## TiRu₂O₇ (P2₁/c)
r2SCAN+rVV10 results
average volume per atom: 10.7 A^3/atom

## CuGaMoO₅ (P1̄)
r²SCAN results
average volume per atom: 11.7 A^3/atom

## Zn₂GeO₃ (C2/c)
r²SCAN results
average volume per atom: 13.6 A^3/atom

## LaMn3AlN4 (Pmm2)
r²SCAN results
average volume per atom: 11.6 A^3/atom

## Sr₂LaScO₅ (P2₁2₁2₁)
r²SCAN results
average volume per atom: 15.6 A^3/atom

## In₂Ge₂Te (I4₁/amd)
r2SCAN+rVV10 results
average volume per atom: 30.4 A^3/atom

## VWN₃ (P2₁2₁2)
r²SCAN results
average volume per atom: 10.4 A^3/atom

## HfMo2O5 (P-1)
r²SCAN results
average volume per atom: 11.2 A^3/atom